We ran r2SCAN+rVV10 on MgIn₂SnP₄ (space group I4̄2m) and found that its bulk elastic modulus is 67 GPa.

We ran r2SCAN on Hf2Zr2Ta2O13 (space group C2/m) and found that its crystallographic density Dx is 6.88 g/cm^3, its formation energy with respect to competing phases is 33 meV per atom and its cohesive energy Ec is 7.54 eV per atom.

We ran HSE06 on NaLu₆Sn₂N₉ (space group P3̄1m) (carriers: electrons) and found that its me* (HSE06, lightest direction) is 0.37 m₀, its HSE06 electron effective mass along the heaviest direction is 0.40 m₀, its assured DOS mass md* for electrons from HSE06 is 0.96 m₀, its HSE06 Fermi surface complexity factor for electrons is 3.9, its assured electron complexity factor (HSE06) is 3.9 and its minimum vertical separation between the two lowest conduction bands near the CBM (HSE06) is 1.27 eV.

We ran r2SCAN+rVV10 on Sm₆Ni₂₀As₁₃ (space group P6̄) and found that its crystallographic density Dx is 8.84 g/cm^3, its formation energy with respect to competing phases is -20 meV per atom and its total density of states (TDOS) at EF is 0.59 per eV per atom.

When Zn₂Si₂AsP₃ (space group C2) is calculated with r2SCAN, the mean atomic volume is 19.5 A^3/atom.

We ran Boltzmann equation in r2SCAN on Si₄₁C₃₉ (space group P4̄) (temperature: 300) and found that its average relative linewidth ⟨Γ/ω⟩ at 300 K from the r2SCAN phonon Boltzmann equation is 0.15 %.

When Li₂Sn₂Te₃ (space group R3̄m) is calculated with r2SCANh, the magnetic moment per atom is 0.00 μ_B/atom.

We ran r2SCAN+rVV10 on a (001)-oriented surface of SrBe₂B (space group Cmmm) and found that its work function φ is 2.92 eV.

When PrTiN2 (space group Pmmn) is calculated with r2SCAN, the crystallographic density Dx is 6.57 g/cm^3, the formation energy with respect to competing phases is 46 meV per atom and the total density of states (TDOS) at EF is 0.37 per eV per atom.

When the (001) surface of LiIn2PTe2 (space group I-4m2) is calculated with r2SCAN+rVV10, the surface energy σ is 0.41 J m⁻².

When CuAsTeSe (space group P2₁/c) (temperature: 300) is calculated with r2SCAN+rVV10, the phonon thermal conductivity along the c axis at 300 K from r2SCAN Boltzmann transport calculations is 3.57 W/(m K).

We ran r2SCAN on NaSrLaZn₃O₆ (space group Pna2₁) and found that its r2SCAN phonon thermal conductivity in the a direction at 300 K from Boltzmann transport theory is 2.52 W/(m K), its κL along b at 300 K (r2SCAN, phonon BTE) is 1.91 W/(m K), its phonon thermal conductivity along the c axis at 300 K from r2SCAN Boltzmann transport calculations is 2.15 W/(m K), its r2SCAN BTE mean free path Λ50 at 50% thermal conductivity accumulation at 300 K is 22.0 nm, its lattice contribution to the thermal conductivity at 300 K (directional average, single isotope per element, r2SCAN + BTE) is 2.20 W/(m K) and its fractional four-phonon contribution to the inverse lifetime of heat-carrying phonons at 300 K from Boltzmann transport theory at the r2SCAN level is 12.8 %.